Calculated properties

## In–As bond cleavage in In(OH)₂(H₂O)-AsH₂ (a cluster model of InAs) by OH⁻ in aqueous solution, 1 M etchant, +6 explicit H2O, hydrolytic cleavage
PBE0-D3(BJ)/SMD//B3LYP-D4 results
remark: this method missed its lab check; the metal has fewer neighbors than in many solids, so may react far more easily than its film; the metal may hold too few waters; ωB97M-V's barriers on metals are below measured ones
Gibbs free energy barrier at 25 °C (largest rise from the reactants or any preceding minimum): 108.7 kJ/mol
log10 k (Eyring, per bond, k in s⁻¹, 25 °C, 1 M etchant): -6.2

## Si–Si bond scission by aqueous OH⁻ in SiF₃-Si(SiH₃)₂GeH₃ (SiGe cluster model), 3 added explicit waters, c(etchant) = 1 mol/L, along the associative path
ωB97M-V/C-PCM//B3LYP-D4 results
remark: this method missed its lab check
Gibbs free energy barrier at 25 °C (largest rise from the reactants or any preceding minimum): 48.8 kJ/mol
log10 k (Eyring, per bond, k in s⁻¹, 25 °C, 1 M etchant): 4.2

## Mo–O bond cleavage in MoO₂(OH)-OMoO₂OH (a cluster model of MoO₃) by H₂PO₄⁻ in aqueous solution, +3 explicit H₂O, c(etchant) = 1 mol/L, metal first coordinates the entering group, alternative to the most favorable path found
ωB97M-V/SMD//B3LYP-D4 results
remark: this method missed its lab check; the vibrations don't confirm a saddle; the metal has fewer neighbors than in many solids, so may react far more easily than its film; the metal may hold too few waters; ωB97M-V's barriers on metals are below measured ones; forms with a further bridge, which can be much lower, were left out
Gibbs free energy barrier at 25 °C (largest rise from the reactants or any preceding minimum): 34.9 kJ/mol

## Si-H oxidation step for SiGeSn in aqueous PAA (peracetic acid) modeled with the Si(SiH₃)(SnH₃)(OH)-H cluster, 3 additional explicit water molecules, 1 M etchant, stepwise oxidation
ωB97M-V/SMD//B3LYP-D4 results
remark: this method missed its lab check
Gibbs free energy barrier at 25 °C (largest rise from the reactants or any preceding minimum): 99.8 kJ/mol
log10 k (Eyring, per bond, k in s⁻¹, 25 °C, 1 M etchant): -4.7
log10 k_Eyring (second order, per bond, k in L mol⁻¹ s⁻¹, dilute limit, 25 °C): -4.7

## the aqueous cleavage of the Si-Si bond of SiH(SiH3)(OH)-SiH3 (a cluster model of silicon) by NH2O⁻, 3 further explicit waters, etchant at 1 mol/L, associative path
DLPNO-CCSD(T)/CBS//B3LYP-D4 plus ωB97M-V/SMD solvation results
remark: this method missed its lab check
Gibbs free energy barrier at 25 °C (largest rise from the reactants or any preceding minimum): 38.7 kJ/mol
log10 k (Eyring, per bond, k in s⁻¹, 25 °C, 1 M etchant): 6.0

## cleavage of the Si–O bond by aqueous F⁻ in the Si(OSiH₃)(OH)₂-OSiH₃ cluster model of SiO₂, 6 added explicit waters, c(etchant) = 1 mol/L, along the associative path
r2SCAN-D4/SMD//B3LYP-D4 results
remark: this method missed its lab check
Gibbs free energy barrier at 25 °C (largest rise from the reactants or any preceding minimum): 52.2 kJ/mol
log10 k (Eyring, per bond, k in s⁻¹, 25 °C, 1 M etchant): 3.7

## Si-Si scission by HF₂⁻(aq) (Si model cluster: SiH(SiH₃)₂-SiH₃), with 1 additional explicit H₂O, etchant 1 mol/L, alternative associative mechanism, not the lowest-barrier path found
LC-ωPBE-D3(BJ)/SMD//B3LYP-D4 results
remark: this method missed its lab check; with so few waters the barrier may be far off
Gibbs free energy barrier at 25 °C (largest rise from the reactants or any preceding minimum): 134.8 kJ/mol

## NH₃-assisted hydrolysis of the Si–Ge bond in the SiGe cluster model SiH(GeH₃)(OH)-GeH₃ in aqueous solution, 3 added explicit waters, c(etchant) = 1 mol/L, along the associative path
PBE0-D3(BJ)/SMD//B3LYP-D4 results
remark: this method missed its lab check; ωB97M-V's barriers for Ge and SiGe are far above those from measured etch rates
Gibbs free energy barrier at 25 °C (largest rise from the reactants or any preceding minimum): 45.3 kJ/mol
log10 k (Eyring, per bond, k in s⁻¹, 25 °C, 1 M etchant): 4.9